Formula & System & Theory & Remark & Result \\
\hline
Be-alloyed rock-salt MgO containing 2 Be in place of Mg per 16 formula units & (001)-oriented film, +1% biaxial epitaxial strain, one SQS supercell, P1 symmetry, a$_{pc}$ ≤ b$_{pc}$ & DFT-LDA & the same calculation in r2SCAN+rVV10 missed its lab check; r2SCAN+rVV10 missed a lab check of how strain shifts anatase's soft mode & soft-mode share of the a-axis lattice permittivity 0.10 \\
perovskite phase of BaTiO$_3$ & fully optimized at 0 GPa, space group R3m, pseudocubic axes chosen so that a ≤ b ≤ c & DFT-LDA & the same calculation in r2SCAN+rVV10 missed its lab check; the cell is polar, so this may be a frozen ferroelectric's response & soft-mode share of the a-axis lattice permittivity 0.76; proportion of the ionic dielectric response along b arising from the soft phonon 0.76 \\
coherent periodic TiO$_2$/SnO$_2$ multilayer in the anatase structure with (001)-oriented layers & 1/1 cation-layer repeat, stress σ = 0, SG I$\bar{4}$m2, ideal anatase axes, a ≤ b & DFT-LDA & the same calculation in r2SCAN+rVV10 missed its lab check & soft-mode share of the a-axis lattice permittivity 0.56; proportion of the ionic dielectric response along b arising from the soft phonon 0.56 \\